mBEEF run on RhPt5Pd4 in P4/mmm, (110) surface, 7.8 Å film (remark: doubtful: it includes the strain energy of another functional's geometry) finished: specific surface energy = 1.83 J m⁻²
PET-OMat-S (machine-learned potential) run on tetragonal CaMgGa2Al(100) in I-4m2, 10.6 Å thick film finished: specific surface energy = 0.83 J m⁻²
SevenNet-0 (machine-learned potential) run on monoclinic NbMoAl6(010) in C2/m, 9.7 Å thick film finished: specific surface energy = 1.37 J m⁻²
WC run on rhombohedral YGaSe2(11-20) in R-3m, 10.1 Å thick film (remark: doubtful: it includes the strain energy of another functional's geometry) finished: specific surface energy = 0.78 J m⁻²
HSE06 run on rhombohedral Hf2GaN(11-20) in R3m, 6.3 Å thick film (remark: doubtful: it includes the strain energy of another functional's geometry) finished: specific surface energy = 1.98 J m⁻²
PBEsol run on tetragonal La2Pd4P3(100) in I-4m2, 4.2 Å thick film finished: specific surface energy = 1.45 J m⁻²
HSE06 run on AgPbAsS3 in P21/c, (001) surface, 7.3 Å film finished: specific surface energy = 0.21 J m⁻²
PET-MAD-S 1.6 (machine-learned potential) run on monoclinic Rb2TaF2Br4(110) in C2/m, 5.9 Å thick film finished: specific surface energy = 0.08 J m⁻²
PBEsol run on tetragonal Mg4In3Ga(110) in P4/mmm, 9.1 Å thick film finished: specific surface energy = 0.71 J m⁻²
r2SCAN run on Mg2TiAu3 in P4/mmm, (110) surface, 6.7 Å film finished: specific surface energy = 1.09 J m⁻²
r2SCAN run on hexagonal CdO(0001) in P63/mmc, 9.5 Å thick film finished: specific surface energy = 0.64 J m⁻² [measured: CdO (Fm-3m): mean surface energy 0.5 J/m² (rough surface enthalpy from heat of dissolution of powder, heat of solution calorimetry)]
vdW-DF2 run on orthorhombic ZnO(010) in Pbca, 9.6 Å thick film (remark: doubtful: it includes the strain energy of another functional's geometry) finished: specific surface energy = 0.88 J m⁻²
HSE06 run on trigonal Sc3NiAu2(10-10) in P-3m1, 12.1 Å thick film (remark: doubtful: it includes the strain energy of another functional's geometry) finished: specific surface energy = 1.37 J m⁻²
r2SCAN run on tetragonal Ta2MoCo(110) in P4/mmm, 6.7 Å thick film finished: specific surface energy = 2.65 J m⁻²
PBEsol+SOC run on cubic MnFeNiGa(110) in F-43m, 4.0 Å thick film finished: specific surface energy = 2.22 J m⁻²
HSE06 run on YNi4Sb2 in P42/mnm, (100) surface, 7.4 Å film (remark: doubtful: it includes the strain energy of another functional's geometry) finished: specific surface energy = 1.41 J m⁻²
PBEsol run on BaScAuS3 in Cmcm, (110) surface, 11.3 Å film finished: specific surface energy = 0.51 J m⁻²
SevenNet-l3i5 (machine-learned potential) run on orthorhombic TaNbW6(010) in Imm2, 4.5 Å thick film finished: specific surface energy = 3.21 J m⁻²
LDA run on tetragonal Zr4CoPt(100) in I422, 6.5 Å thick film (remark: doubtful: it includes the strain energy of another functional's geometry) finished: specific surface energy = 2.26 J m⁻²
HSE06 run on Sr4CaTe5 in I4/mmm, (110) surface, 9.8 Å film finished: specific surface energy = 0.29 J m⁻²
r2SCAN run on rhombohedral CsIBr2(11-20) in R-3m, 9.6 Å thick film finished: specific surface energy = 0.09 J m⁻²
optB88-vdW run on Ga5PAs2Sb2 in I-4m2, (100) surface, 8.2 Å film (remark: doubtful: it includes the strain energy of another functional's geometry) finished: specific surface energy = 0.62 J m⁻²
PBEsol+D3 run on tetragonal MgHg4STe4(100) in I-4m2, 4.5 Å thick film (remark: doubtful: it includes the strain energy of another functional's geometry) finished: specific surface energy = 0.37 J m⁻²
HSE12s run on Rh5Zn in P4/mmm, (101) surface, 7.8 Å film (remark: doubtful: it includes the strain energy of another functional's geometry) finished: specific surface energy = 2.20 J m⁻²
PBEsol run on orthorhombic CaAuInGa(110) in Cmc21, 8.3 Å thick film finished: specific surface energy = 1.01 J m⁻²
r2SCAN run on Pd4NiIn5 in P4/mmm, (101) surface, 12.6 Å film finished: specific surface energy = 1.27 J m⁻²
PET-OMat-S (machine-learned potential) run on monoclinic TiNiAl6(010) in C2/m, 7.8 Å thick film finished: specific surface energy = 1.24 J m⁻²
r2SCAN run on tetragonal Cd2Hg2ZnSe5(100) in I-4m2, 6.4 Å thick film finished: specific surface energy = 0.33 J m⁻²
PBEsol run on tetragonal PtCu3(100) in I4/mmm, 5.6 Å thick film finished: specific surface energy = 1.98 J m⁻²
SevenNet-0 (machine-learned potential) run on hexagonal CaZnSi(11-20) in P63/mmc, 8.4 Å thick film finished: specific surface energy = 0.96 J m⁻²
r2SCAN+SOC run on rhombohedral Mg3La2Zn3(11-20) in R3m, 12.5 Å thick film (remark: doubtful: it includes the strain energy of another functional's geometry) finished: specific surface energy = 0.95 J m⁻²
PBEsol run on hexagonal CaCu2Al(10-10) in P63/mmc, 10.9 Å thick film finished: specific surface energy = 1.45 J m⁻²